Simulation summary

DD-RSH-CAM gives Hf substituting for Si (HfSi) in Si₂ON₂ (Cmc2₁, no. 36) a (0/+1) level relative to the valence band maximum of 0.97 eV, a (0/+1) level's depth below the conduction band minimum of 7.16 eV, a (-2/0) level relative to the valence band maximum of 6.71 eV, a (-2/0) level's depth below the conduction band minimum of 1.42 eV, a (-3/-2) level relative to the valence band maximum of 8.11 eV and a (-3/-2) level's depth below the conduction band minimum of 0.02 eV.

r2SCAN with HSE06 band edges gives Al substituting for Ge (AlGe) in ilmenite-type MgGeO₃ (remark: further charges may be stable) a (-1/0) level relative to the valence band maximum of 1.68 eV and a (-1/0) level's depth below the conduction band minimum of 4.25 eV.

DD-RSH-CAM predicts that H at an interstitial site (Hᵢ) in K₂Cd(SeO₃)₂ (R3̄m, no. 166) has a (-1/+1) level relative to the valence band maximum of 4.79 eV and a (-1/+1) level's depth below the conduction band minimum of 2.77 eV.

r2SCAN+rVV10 with HSE06 band edges predicts that F substituting for Te (FTe) in K₂Te₃ (Pnma, no. 62) (Wyckoff position 4c at (0.24, 0.25, 0.79)) has a (-1/0) level relative to the valence band maximum of 0.57 eV and a (-1/0) level's depth below the conduction band minimum of 0.69 eV.

r2SCAN with HSE06 band edges predicts that an O self-interstitial (Oᵢ) in K₂Ge(IO₃)₆ (R3̄, no. 148) has a (-1/0) level relative to the valence band maximum of 2.22 eV, a (-1/0) level's depth below the conduction band minimum of 2.31 eV, a (-2/-1) level relative to the valence band maximum of 2.39 eV and a (-2/-1) level's depth below the conduction band minimum of 2.14 eV.

r2SCAN with HSE06 band edges predicts that the Ge vacancy (VGe) in La₃CuGeS₇ (P6₃, no. 173) has a (-2/0) level relative to the valence band maximum of 1.32 eV, a (-2/0) level's depth below the conduction band minimum of 1.38 eV, a (-4/-2) level relative to the valence band maximum of 1.76 eV and a (-4/-2) level's depth below the conduction band minimum of 0.94 eV.

HSE06 predicts that the Mg vacancy (VMg) in ordered KMgAs₀.₅P₀.₅ (P4mm, no. 99) has a (-1/+2) level relative to the valence band maximum of 0.38 eV, a (-1/+2) level's depth below the conduction band minimum of 1.88 eV, a (-2/-1) level relative to the valence band maximum of 0.74 eV and a (-2/-1) level's depth below the conduction band minimum of 1.52 eV.

r2SCAN with HSE06 band edges gives O on F's site in BaInGaF6 (P3m1) (site 3d at 0.83 0.17 0.47) a (-1/+1) level relative to the valence band maximum of 1.53 eV and a (-1/+1) level's depth below the conduction band minimum of 3.28 eV.